First-principles data

## Mg4MnSeTe4 (Cm, #8)
HSE06 hybrid DFT results
volume per atom: 31.9 A^3/atom

## As3Mg2PSi2 (C2, #5)
the RPA on formation and cohesion (on r2SCAN's orbitals) results
remark: from grey As
E_f (RPA): -0.44 eV atom⁻¹

## BeCu2SnTe4 (I-42m, #121)
r2SCAN meta-GGA results
volume per atom: 27.2 A^3/atom

## Pb3Rh2 (R-3c, #167), (11-23) surface plane
r2SCAN meta-GGA results
WF: 4.00 eV